Calculated properties

Crystal & System & Theory & Remark & Stable charge with the Fermi level at the VBM of amorphous In2O3 [e] & Stable charge with the Fermi level at the CBM of amorphous In2O3 [e] \\
\hline
O vacancy with added NH near the interface of amorphous HfO2 on amorphous In2O3 & a-In2O3 side of interface 1, d = 0.6 Å & HISS & one site in one model; shallow levels aren't counted; the passivant doesn't stay bonded at the defect; includes a wider rearrangement of the stack & 4 & 0.00 \\